First-principles data

tetragonal UCu3O4 in I4/mmm was studied in LDA+U, where its magnetic moment per atom equals 0.12 μB/atom.